Relaxed structures from a DFT study of As on Te's site in CdTe (F-43m)

They can include metastable forms and reference structures, such as a clean host or a free molecule. Learned potentials proposed many of the starting structures, and made any amorphous part.

A periodic cell (AsCd108Te107, charge +1, net moment 2 μB), relaxed in HSE06:
216
Lattice="0 0 19.6721 0 19.6724 0 -19.6724 0 0" pbc="T T T"
Cd -6.556 -0.002 0.001
Cd -0.01 -0.001 0.008
Cd -16.397 3.284 0.003
Cd -9.829 3.289 0.001
Cd -3.272 3.285 0.004
Cd -13.12 6.564 0.004
Cd -6.522 6.588 0
Cd -16.423 9.829 0.006
Cd -9.827 9.843 0.006
Cd -13.121 13.104 0.011
Cd -16.426 16.368 0.008
Cd -9.83 16.386 0.003
Cd -3.292 16.381 -0.001
Cd -13.121 19.665 0.004
Cd -3.107 9.981 0.088
Cd -0.159 13.004 0.102
Te -18.036 1.639 1.641
Te -11.475 1.639 1.639
Te -4.915 1.639 1.639
Te -14.76 4.924 1.644
Te -8.179 4.935 1.634
Te -1.636 4.927 1.639
Te -11.475 8.202 1.64
Te -4.867 8.241 1.614
Te -14.771 11.471 1.643
Te -8.181 11.478 1.637
Te -18.083 14.708 1.633
Te -11.476 14.748 1.641
Te -14.771 18.015 1.64
Te -8.19 18.025 1.643
Te -1.642 18.02 1.642
Te -18.06 8.215 1.664
As -1.644 11.458 1.659
Te -4.891 14.73 1.661
Cd -0.13 9.967 3.15
Cd -3.111 13.02 3.138
Cd -16.397 0 3.277
Cd -13.115 3.286 3.274
Cd -6.549 3.286 3.272
Cd -0.003 3.286 3.277
Cd -16.411 6.573 3.274
Cd -9.826 6.569 3.271
Cd -3.27 6.588 3.273
Cd -13.123 9.84 3.276
Cd -6.516 9.849 3.267
Cd -16.423 13.107 3.286
Cd -9.826 13.109 3.272
Cd -13.119 16.385 3.277
Cd -6.536 16.381 3.27
Cd -0.001 16.378 3.286
Cd -9.831 19.669 3.273
Cd -3.274 19.669 3.276
Te -14.751 1.638 4.916
Te -8.194 1.643 4.913
Te -1.639 1.639 4.917
Te -18.032 4.916 4.92
Te -11.469 4.925 4.912
Te -4.91 4.929 4.91
Te -14.758 8.197 4.918
Te -8.178 8.209 4.906
Te -1.616 8.217 4.9
Te -18.06 11.45 4.902
Te -11.475 11.475 4.914
Te -4.871 11.501 4.88
Te -14.763 14.747 4.914
Te -1.655 14.741 4.911
Te -8.19 14.75 4.914
Te -18.035 18.03 4.919
Te -11.475 18.028 4.914
Te -4.918 18.032 4.919
Cd -6.55 6.565 6.549
Cd 0.001 6.571 6.545
Cd -16.41 9.841 6.544
Cd -9.826 9.843 6.546
Cd -3.271 9.842 6.529
Cd -19.666 13.117 6.535
Cd -6.525 13.116 6.53
Cd -3.274 16.389 6.55
Cd -13.113 -0.001 6.552
Cd -6.555 0.003 6.553
Cd -0.001 0 6.557
Cd -16.392 3.279 6.555
Cd -9.834 3.283 6.55
Cd -3.274 3.285 6.552
Cd -13.114 6.564 6.55
Cd -13.12 13.112 6.551
Cd -16.395 16.391 6.555
Cd -9.831 16.39 6.551
Te -18.031 1.638 8.197
Te -11.473 1.64 8.194
Te -4.917 1.643 8.194
Te -14.749 4.919 8.195
Te -8.193 4.922 8.191
Te -1.635 4.923 8.191
Te -18.031 8.195 8.2
Te -11.469 8.201 8.19
Te -4.911 8.204 8.188
Te -14.759 11.472 8.191
Te -8.181 11.48 8.182
Te -1.637 11.476 8.19
Te -11.476 14.75 8.192
Te -18.034 14.752 8.196
Te -4.917 14.754 8.199
Te -14.753 18.031 8.196
Te -8.198 18.033 8.194
Te -1.641 18.032 8.197
Cd -16.394 -0.001 9.835
Cd -9.836 0.001 9.833
Cd -3.278 0.002 9.834
Cd -13.114 3.28 9.833
Cd -6.556 3.282 9.833
Cd 0 3.281 9.833
Cd -16.391 6.558 9.835
Cd -9.834 6.563 9.831
Cd -3.274 6.561 9.83
Cd -13.114 9.84 9.829
Cd -6.551 9.842 9.83
Cd -0.003 9.838 9.829
Cd -16.396 13.112 9.831
Cd -9.83 13.115 9.827
Cd -3.273 13.111 9.83
Cd -13.114 16.391 9.834
Cd -6.558 16.395 9.836
Cd -0.001 16.392 9.833
Te -14.753 1.637 11.477
Te -8.199 1.64 11.475
Te -1.639 1.639 11.477
Te -18.03 4.916 11.476
Te -11.473 4.919 11.474
Te -4.918 4.92 11.473
Te -14.75 8.198 11.475
Te -8.195 8.2 11.472
Te -1.638 8.197 11.476
Te -18.035 11.474 11.476
Te -11.475 11.476 11.476
Te -4.916 11.475 11.476
Te -14.756 14.749 11.478
Te -8.201 14.752 11.476
Te -1.641 14.753 11.477
Te -18.034 18.029 11.479
Te -11.478 18.03 11.477
Te -4.921 18.034 11.476
Cd -13.117 -0.001 13.116
Cd -6.56 0 13.116
Cd -16.393 3.278 13.116
Cd -9.836 3.28 13.115
Cd -3.278 3.28 13.114
Cd -13.112 6.561 13.116
Cd -6.556 6.56 13.112
Cd 0 6.556 13.114
Cd -16.394 9.837 13.113
Cd -9.832 9.841 13.118
Cd -3.275 9.838 13.117
Cd -13.12 13.113 13.121
Cd -6.558 13.114 13.115
Cd -0.009 13.107 13.115
Cd -16.397 16.39 13.116
Cd -9.84 16.391 13.118
Cd -3.281 16.393 13.114
Cd -0.002 19.67 13.118
Te -18.033 1.636 14.759
Te -11.478 1.637 14.758
Te -4.92 1.64 14.755
Te -14.752 4.917 14.757
Te -8.198 4.92 14.756
Te -1.64 4.918 14.756
Te -18.032 8.195 14.754
Te -11.475 8.2 14.759
Te -4.919 8.196 14.754
Te -14.769 11.475 14.77
Te -8.192 11.473 14.761
Te -1.642 11.472 14.764
Te -18.041 14.746 14.762
Te -11.48 14.748 14.763
Te -4.922 14.755 14.753
Te -14.758 18.026 14.762
Te -8.202 18.032 14.757
Te -1.641 18.026 14.761
Cd -3.28 0 16.395
Cd -13.115 3.28 16.398
Cd -6.558 3.28 16.394
Cd 0 3.282 16.396
Cd -16.393 6.559 16.395
Cd -9.832 6.563 16.398
Cd -3.274 6.565 16.396
Cd -13.118 9.838 16.401
Cd -6.538 9.844 16.404
Cd 0.002 9.828 16.404
Cd -16.423 13.106 16.415
Cd -9.831 13.113 16.401
Cd -3.293 13.115 16.402
Cd -13.123 16.386 16.402
Cd -6.559 16.392 16.395
Cd -0.009 16.382 16.403
Cd -16.398 19.67 16.399
Cd -9.84 19.67 16.398
Te -14.757 1.636 18.04
Te -8.2 1.639 18.037
Te -1.64 1.638 18.035
Te -18.034 4.92 18.035
Te -11.477 4.922 18.039
Te -4.916 4.918 18.034
Te -14.762 8.2 18.04
Te -8.191 8.201 18.037
Te -1.652 8.205 18.044
Te -11.476 11.474 18.039
Te -14.769 14.741 18.046
Te -8.19 14.748 18.039
Te -18.042 18.024 18.042
Te -11.48 18.024 18.041
Te -4.92 18.033 18.033
Te -18.079 11.48 18.073
Te -4.892 11.455 18.055
Te -1.642 14.732 18.053
Cd -19.665 6.581 19.67
Cd -6.523 13.119 19.668

A periodic cell (AsCd108Te107, charge -1), relaxed in HSE06:
216
Lattice="0 0 19.6721 0 19.6724 0 -19.6724 0 0" pbc="T T T"
Cd -16.398 3.283 0.001
Cd -9.832 3.282 0.002
Cd -3.272 3.29 0.006
Cd -13.119 6.563 0.001
Cd -6.536 6.579 0.014
Cd -9.825 9.843 0.005
Cd -13.125 13.11 0.005
Cd -6.523 13.117 -0.002
Cd -16.413 16.374 0.013
Cd -9.831 16.389 0.001
Cd -3.28 16.358 -0.001
Cd -13.118 19.669 0.002
Cd -6.551 19.668 0.001
Cd -0.006 19.662 0.006
Cd -3.131 9.984 0.144
Cd -0.147 12.97 0.146
Te -18.036 1.639 1.639
Te -11.475 1.639 1.64
Te -4.914 1.639 1.639
Te -14.759 4.923 1.642
Te -8.191 4.923 1.637
Te -1.639 4.934 1.639
Te -11.475 8.2 1.639
Te -4.893 8.223 1.618
Te -14.768 11.476 1.639
Te -8.181 11.475 1.639
As -1.638 11.475 1.638
Te -18.055 14.731 1.618
Te -11.475 14.751 1.639
Te -14.758 18.029 1.637
Te -8.191 18.028 1.642
Te -1.638 18.018 1.639
Te -18.056 8.222 1.66
Te -4.894 14.73 1.661
Cd -0.144 9.984 3.132
Cd -3.131 12.97 3.13
Cd -13.119 3.283 3.276
Cd -6.552 3.283 3.277
Cd -0.006 3.29 3.271
Cd -16.414 6.578 3.265
Cd -9.832 6.562 3.277
Cd -3.281 6.593 3.279
Cd -13.125 9.843 3.272
Cd -6.523 9.834 3.281
Cd -16.427 13.117 3.28
Cd -9.825 13.109 3.272
Cd -19.67 16.358 3.28
Cd -13.119 16.39 3.277
Cd -6.537 16.374 3.267
Cd -16.398 19.668 3.277
Cd -9.832 19.669 3.276
Cd -3.272 19.662 3.271
Te -14.756 1.639 4.917
Te -8.195 1.64 4.917
Te -1.639 1.639 4.914
Te -18.034 4.922 4.916
Te -11.475 4.92 4.917
Te -4.913 4.923 4.914
Te -14.757 8.199 4.916
Te -8.192 8.2 4.914
Te -1.618 8.223 4.892
Te -18.056 11.455 4.893
Te -11.475 11.476 4.915
Te -4.893 11.497 4.892
Te -1.66 14.73 4.893
Te -14.758 14.751 4.914
Te -8.193 14.753 4.917
Te -18.036 18.028 4.914
Te -11.475 18.032 4.917
Te -4.916 18.03 4.917
Cd -0.014 6.58 6.535
Cd -16.414 9.849 6.536
Cd -3.281 9.835 6.521
Cd -19.67 13.118 6.522
Cd -6.535 13.101 6.535
Cd -3.267 16.373 6.537
Cd -13.116 0 6.554
Cd -16.399 3.283 6.552
Cd -9.834 3.281 6.554
Cd -3.277 3.283 6.552
Cd -13.119 6.563 6.552
Cd -6.553 6.562 6.553
Cd -9.832 9.838 6.553
Cd -13.119 13.114 6.552
Cd -16.397 16.391 6.554
Cd -9.832 16.389 6.553
Cd -6.552 19.669 6.552
Cd -0.001 19.668 6.551
Te -18.035 1.639 8.195
Te -11.475 1.64 8.196
Te -4.915 1.64 8.195
Te -14.755 4.919 8.195
Te -8.195 4.919 8.196
Te -1.636 4.924 8.191
Te -18.034 8.198 8.193
Te -11.475 8.198 8.195
Te -4.914 8.201 8.192
Te -14.759 11.473 8.191
Te -8.191 11.478 8.192
Te -1.639 11.476 8.18
Te -18.036 14.751 8.192
Te -11.475 14.753 8.196
Te -4.916 14.752 8.193
Te -14.754 18.033 8.196
Te -8.195 18.032 8.196
Te -1.641 18.028 8.191
Cd -16.397 0 9.834
Cd -9.834 -0.001 9.834
Cd -13.116 3.281 9.834
Cd -6.554 3.281 9.834
Cd -0.003 3.283 9.832
Cd -16.399 6.563 9.832
Cd -9.834 6.561 9.834
Cd -3.276 6.563 9.831
Cd -13.118 9.839 9.832
Cd -6.552 9.838 9.831
Cd -0.006 9.844 9.825
Cd -16.398 13.114 9.831
Cd -9.832 13.113 9.832
Cd -3.271 13.109 9.825
Cd -13.116 16.392 9.834
Cd -6.552 16.389 9.832
Cd -0.001 16.389 9.831
Cd -3.275 19.669 9.832
Te -14.755 1.64 11.475
Te -8.195 1.64 11.475
Te -1.639 1.639 11.475
Te -18.035 4.92 11.475
Te -11.475 4.919 11.475
Te -4.915 4.92 11.475
Te -14.756 8.198 11.475
Te -8.195 8.198 11.475
Te -1.638 8.201 11.475
Te -18.036 11.476 11.476
Te -11.475 11.475 11.475
Te -4.914 11.476 11.475
Te -14.755 14.753 11.475
Te -8.194 14.752 11.476
Te -1.639 14.751 11.475
Te -18.034 18.032 11.475
Te -11.474 18.033 11.475
Te -4.915 18.031 11.476
Cd -13.116 -0.001 13.115
Cd -6.554 -0.001 13.115
Cd -16.397 3.28 13.115
Cd -9.834 3.281 13.115
Cd -3.275 3.283 13.118
Cd -13.116 6.56 13.115
Cd -6.552 6.563 13.118
Cd -0.001 6.563 13.119
Cd -16.398 9.837 13.119
Cd -9.832 9.839 13.118
Cd -3.272 9.843 13.125
Cd -13.118 13.113 13.117
Cd -6.551 13.114 13.119
Cd -0.006 13.109 13.125
Cd -16.398 16.389 13.117
Cd -9.834 16.392 13.115
Cd -3.277 16.388 13.12
Cd -0.003 19.669 13.118
Te -18.034 1.64 14.755
Te -11.474 1.64 14.754
Te -4.915 1.639 14.756
Te -14.754 4.918 14.754
Te -8.195 4.919 14.755
Te -1.641 4.923 14.759
Te -18.036 8.201 14.759
Te -11.475 8.198 14.755
Te -4.916 8.198 14.757
Te -14.758 11.478 14.758
Te -8.191 11.473 14.759
Te -1.638 11.475 14.769
Te -4.913 14.75 14.76
Te -18.033 14.753 14.757
Te -11.474 14.753 14.755
Te -14.754 18.033 14.754
Te -8.195 18.033 14.754
Te -1.636 18.028 14.759
Cd -9.834 -0.001 16.395
Cd -13.116 3.28 16.395
Cd -6.552 3.282 16.398
Cd -0.001 3.283 16.398
Cd -16.397 6.561 16.396
Cd -9.832 6.562 16.398
Cd -3.267 6.578 16.414
Cd -19.67 9.836 16.429
Cd -13.119 9.837 16.397
Cd -6.538 9.848 16.413
Cd -16.413 13.102 16.413
Cd -9.831 13.114 16.398
Cd -3.28 13.116 16.429
Cd -13.118 16.39 16.397
Cd -6.554 16.391 16.396
Cd -0.011 16.374 16.413
Cd -16.398 19.669 16.398
Cd -3.277 19.667 16.399
Te -14.755 1.64 18.034
Te -8.194 1.639 18.035
Te -1.639 1.639 18.036
Te -18.036 4.923 18.036
Te -11.475 4.919 18.034
Te -4.917 4.921 18.035
Te -14.758 8.2 18.036
Te -8.193 8.197 18.034
Te -11.475 11.476 18.036
Te -14.757 14.754 18.033
Te -8.192 14.751 18.036
Te -18.033 18.03 18.034
Te -11.474 18.032 18.034
Te -4.913 18.027 18.037
Te -1.66 8.221 18.056
Te -18.056 11.498 18.057
Te -4.894 11.454 18.057
Te -1.617 14.731 18.056
Cd -19.67 6.593 19.67
Cd -16.427 9.835 19.669
